C substituting for Si close to the interface of SiO2 with the polar 4H-SiC surfaces, 5.2 Å inside the a-SiO2 layer, measured from interface 2 with the C-face (000-1) of 4H-SiC, site bonded to 4 O atoms by HISS (remark: one site in one model; the same calculation in HSE06 missed its lab check) => defect effective U parameter centered on charge state 0 5.83 eV